Simulation summary

monoclinic W₆Si₃C₂N (P2), +1% biaxial strain in the (001) plane / PET-OMAD-S (machine-learned potential) / mean atomic volume 13.0 A^3/atom
tetragonal RuNi₂Al₃ (P4/mmm) / GGA-PBEsol / mean atomic volume 12.3 A^3/atom
triclinic Cd₂CoC₁₀N₄O₈H₁₄Cl₄ (P-1) / r²SCAN / mean atomic volume 12.3 A^3/atom
tetragonal CrPt₆Pb (P4/mmm) / GGA-PBEsol / mean atomic volume 15.6 A^3/atom